We ran ωB97M-V//r²SCAN+rVV10 on a full inhibitor layer of acetylacetone (enol) (bound by Hacac + OH* → C5H7O2* + H2O) on a-Ta2O5 with a surface OH coverage of 4.7 per nm² (1.27 nm² periodic slab, molecular surface concentration 3.1 nm⁻²) (remark: r2SCAN+rVV10 missed its lab check on layers' densities and losses; one patch of a glass that a learned potential made; the slab has a lower form) and found that its mean per-molecule reaction energy (ΔE) is -0.52 eV and its reaction energy for refilling the vacancy left by the most weakly bound molecule is -0.13 eV.

We ran ωB97M-V//r²SCAN+rVV10 on (dimethylamino)trimethylsilane adsorbed on hydroxylated (-111) surface of monoclinic HfO2 with terminal and bridging OH coverages of 2.3 and 2.3 nm⁻², respectively (1.31 nm² surface unit cell) (remark: not checked against measurements) and found that its adsorption energy for molecular (undissociated) adsorption, negative if favorable is -1.33 eV.

We ran ωB97M-V//ωB97X-D3(BJ) on anion dissociation (BaI2⁻ → BaI + I⁻, gas phase) (remark: not checked against measurements) and found that its ΔE_diss(0 K) is 1.99 eV.

We ran r²SCAN ΔSCF on the Al-H pair (Al_Ga–H_i) in wurtzite GaN [P63mc, #186] (charge +1, atom: N with 1 H at 1.01 Å, 1 Al at 1.90 Å and 2 Ga at 1.96 to 1.97 Å, 1.0 Å from the defect) (remark: such values missed their lab check) and found that its ΔEB(N 1s) relative to the perfect crystal is 1.28 eV, its initial-state contribution to the N 1s core-level shift relative to the perfect crystal is 0.74 eV and its core-hole screening component of the nitrogen 1s XPS chemical shift vs. the defect-free crystal is 0.54 eV.

When atomic Cl adsorbed on Al/Sc-terminated Al3Sc(111) precovered with 13.8 Al per nm² (1.16 nm² surface supercell) is calculated with RPBE//rev-vdW-DF2 (remark: the same calculation in rev-vdW-DF2 missed its lab check on clean surfaces), the ΔE_ads (negative for stable adsorption) is -3.22 eV and the change in adsorption energy relative to the clean surface (positive = weaker binding) is 0.30 eV.

We ran ωB97X-D3(BJ) on gaseous GeHBr⁻ (doublet, anion of: bromogermylene) and found that its mode 1 harmonic frequency (3 modes sorted low to high) is 215 cm⁻¹, its mode 2 harmonic frequency (3 modes sorted low to high) is 643 cm⁻¹ and its mode 3 harmonic frequency (3 modes sorted low to high) is 1811 cm⁻¹.

When the gas-phase dissociation nBuOH → CH2CH2OH + C2H5 (parent molecule: 1-butanol) is calculated with CCSD(T)//ωB97X-D3(BJ) (remark: not checked against measurements), the D_0 is 3.75 eV.

We ran HSE06 hybrid DFT on a La-on-Zr substitution (LaZr) in monoclinic ZrO2 (charge +1, spin 1, about C1 symmetry, nucleus: Zr with 7 O at 2.03 to 2.45 Å, 2.06 Å from the atom with the most spin) (remark: a lower, rearranged state exists) and found that its quadrupolar coupling constant of ⁹¹Zr is 28.9 MHz, its asymmetry parameter η is 0.42, its local spin population from Voronoi analysis is -0.016 electrons, its integrated s spin density inside the atomic PAW sphere is -0.003 electrons, its net p-electron spin within the atom's projector augmented-wave sphere is -0.001 electrons and its atomic d spin population ρd (PAW sphere) is -0.011 electrons.

We ran LAK ΔSCF on r²SCAN geometries on a metal with a share of the trapped electrons at an O vacancy holding one H (charge -1; with two electrons trapped on metals) in non-crystalline In-Ga oxide of metal composition In:Ga = 1:2 (remark: not checked against measurements; a learned potential made the glass; without the cell's charged background, about 0.2 eV higher per unit of positive charge; some sites may ionize in a larger cell; most sites are probably less stable than at charge +1) and found that its In 3d core-level shift (CLS) averaged over 8 In sites and referenced to the mean In binding energy in the defect-free film is -0.49 eV, its lower end of the range of In 3d binding-energy shifts ΔEb at 8 In sites (zero at the In mean of the film without defects) is -1.05 eV and its maximum ΔEB(In 3d) over 8 In-occupied sites, referenced to the mean for In in the defect-free film is 0.08 eV.

When an O atom (neighbours Ga at 1.83 Å (which has 3 O), Ga at 1.88 Å (4 O), Zn at 2.09 Å (4 O); 2.86 Å from the defect) at an O vacancy (charge +1; the missing O was bonded to 1 Ga and 2 Zn; nearest metals Ga at 1.7 Å, Zn at 1.9 Å, Zn at 2.8 Å, Ga at 3.3 Å and Zn at 3.4 Å) in amorphous In-Ga-Zn-O (In:Ga:Zn = 1:1:4) is calculated with LAK on r²SCAN geometries (remark: a learned potential made the glass; this form is never the stable one in HSE06), the local s spin magnetization inside the PAW sphere is 0.005 electrons and the α minus β p-electron population in the atom's PAW sphere is 0.086 electrons.

When gaseous SF3⁻ (singlet, anion of: sulfur trifluoride) is calculated with ωB97X-D3(BJ), the shortest central atom–ligand distance d(S–F) is 1.640 Å, the longest centre–ligand distance r_max(S–F) is 1.807 Å, the minimum F-S-F angle is 87 ° and the max. bond angle F-S-F is 174 °.

We ran r2SCAN meta-GGA on Cl trapped at a vacancy of N in TiN [Fm-3m, #225] (chlorine with 6 Ti and 12 N in its coordination shell) (remark: rough, from a coarse k-mesh) and found that its V_rel is 12.8 Å3.

We ran r²SCAN+rVV10 on the P21/c monoclinic phase of HfO2 with Al dopants at 6.25% of cation sites and charge-neutralizing O vacancies at 1.56% of sites (lattice-matched to the polar phase's (111) plane under +2% biaxial strain, own minimum-energy orientation, cation disorder from a single Hf30Al2O63 SQS) (remark: not checked against measurements) and found that its ⟨ε^S⟩, static relative permittivity is 18.8, its clamped static out-of-plane κ for a long axis about 55° and a 2-fold axis about 55° to the film normal, the normal lying in the obtuse angle is 18.4, its mean optical dielectric constant is 4.62, its smallest principal component of the clamped static dielectric tensor is 15.6, its middle principal static relative permittivity at fixed strain is 18.9 and its greatest principal value of the static relative permittivity tensor at zero strain change is 22.1.

We ran dielectric-dependent r²SCAN hybrid on r²SCAN geometries on the perfect basal screw dislocation in ZnO [P63mc, #186] (Burgers vector 1/3⟨11-20⟩, line along ⟨11-20⟩, core structure: shuffle set, in the middle of a six-membered ring, dipole array with cores 16 Å apart) (remark: not checked against measurements) and found that its total dislocation energy per unit length, core plus elastic is 0.631 eV/Å.

When a Zn atom (bonded to 4 O; 2.73 Å from the defect) at an O vacancy (charge 0; the missing O was bonded to 3 In and 1 Zn; nearest metals In at 1.4 Å, In at 2.0 Å, In at 2.7 Å, Zn at 2.7 Å and Ga at 3.1 Å) in a-InGaZnO4 (cooling rate 3 K/ps) is calculated with r2SCAN meta-GGA (remark: such values missed their lab check; a learned potential made the glass; it may ionize in a larger cell), the electric quadrupole interaction constant C_Q(⁶⁷Zn) is 21.2 MHz and the electric field gradient asymmetry parameter is 0.63.

We ran r2SCAN meta-GGA on tetragonal (P42/nmc) Hf0.5Zr0.5O2 doped with 3.12 at.% Ce (cation basis) (fully relaxed, single Zr16Hf15CeO64 SQS) (remark: the same calculation in r2SCAN+rVV10 missed its lab check; functionals disagree widely) and found that its ⟨ε^S⟩, static relative permittivity is 76.9, its smallest principal component of the clamped static dielectric tensor is 18.2, its middle principal static relative permittivity at fixed strain is 101.3 and its greatest principal value of the static relative permittivity tensor at zero strain change is 111.1.